DFT results

crystal; method; atomic volume [A^3/atom]
brownmillerite tetracalcium aluminoferrite; r2SCAN+U; 12.0